Calculated properties

formula	system	theory	remark	result
hydroxylated monoclinic ZrO2 (-111) with a bridging OH density of 4.5 nm⁻²	reaction O-H* + Ta(NMe2)5 → O-Ta(NMe2)4* + HNMe2 (first ligand exchange), periodic cell with a 1.33 nm² cross section	HSE06-D3(BJ)//r2SCAN+rVV10	r2SCAN+rVV10 missed its lab check on barriers	activation energy Ea measured from the adsorbed state 0.23 eV; ETS relative to the separated reactants -1.55 eV; reverse activation barrier Ea,r with respect to the adsorbed products 1.09 eV
hydroxylated monoclinic HfO2(-111), with 2.3 terminal OH and 2.3 bridging OH per nm²	ordered monolayer of the silanetriol C8H20O3Si (O-H* + R-Si(OH)3 → O-Si(OH)2R* + H2O, R = octyl), 4.58 molecules per nm², 2 per cell	rev-vdW-DF2	this kind of calculation missed its lab check; such changes were mostly too negative; the silanes aren't cross-linked	coating-induced work function change Δφ from the vacuum level shift under flat-band conditions -1.00 eV
a-InGaZnO4 obtained at a quenching rate of 3 K ps⁻¹	O atom (bonded to 3 In and 1 Zn; 3.22 Å from the defect) at an O vacancy holding one H (charge +1; as H on metal; the missing O was bonded to 1 In, 1 Ga and 1 Zn; nearest metals Ga at 1.9 Å, Zn at 1.9 Å, In at 2.2 Å, Ga at 3.5 Å and Ga at 3.5 Å)	DFT-r2SCAN	such values missed their lab check; a learned potential made the glass	¹⁷O NMR quadrupolar coupling parameter C_Q 2.81 MHz; electric-field-gradient (EFG) asymmetry η 0.89
O adsorbed at 0.8 per nm² on Ge(100)-(2×1) with one H terminating each dimer atom	removal of one surface atom as GeO(g), lateral cell area of 1.28 nm²	rev-vdW-DF2//r2SCAN+rVV10	not checked against measurements; an upper bound	E_removal (easiest site found, any ligands from the surface) 2.93 eV